Simulation summary

Crystal, Symmetry, Case, Functional, Result, measured
WHfN2, "P-6, No. 174", -0.8% equibiaxial strain in (10-10), sX-LDA, density of states within about 0.4 eV of the Fermi energy 0.128 states/eV per atom, -
barium tetratitanate, "Pmmn, No. 59", -, evGW0@r2SCAN, calculated energy band gap 4.97 eV, band gap = 3.7 eV